First-principles data

- 4H-carborundum, interstitial Au atom (Au_i), 4H polytype, charge +2, spin 1/2, about Cs symmetry, nucleus: Si with 4 C at 1.84 to 1.90 Å, 1 Au at 2.31 Å and 5 Si at 2.40 to 2.49 Å, part of the defect, 3.72 Å from the atom with the most spin: r2SCAN on HSE06 geometries (remark: the isotropic part lacks core polarization) Fermi-contact hyperfine coupling a for silicon-29 -12.9 MHz, anisotropic ²⁹Si hyperfine constant b (A∥ = a + 2b) -1.73 MHz